First-principles data

tetragonal iron boride Fe3B2 (P4/mbm, no. 127) by DFT (r2SCAN) → ΔEf -0.26 eV atom⁻¹